Calculated properties

Ca2Ir4ZnP3 [P-4m2, no. 115], neutral native Ca interstitial (Ca_{i}), 30-atom host supercell by r2SCAN+SOC => near-Fermi-level density of states (DOS, window half-width ≈ 0.4 eV) 0.338 states/eV per atom